HSE06@PBE run on Rb2S, (111) film, about 9 Å thick finished: calculated direct gap E_g,dir = 2.760 eV
PBEsol run on HfGeSi (space group F222) finished: volume = 16.5 Å³ per atom
PBE run on CoFeVSi (space group F-43m), neutral antisite cobalt on the vanadium sublattice, 32-site supercell, all Δμ = 0 relative to the elemental phases finished: formation energy = 0.86 eV
PBEsol run on ZnAl (space group P-6m2), substitutional indium impurity at the aluminum site, substituted fraction x = 1/18 finished: cell parameter a = 2.811 Å, c lattice constant = 4.591 Å, average nearest-neighbor distance at the 12-coordinate dopant site = 2.880 Å, relative change in volume per atom = 1.610 %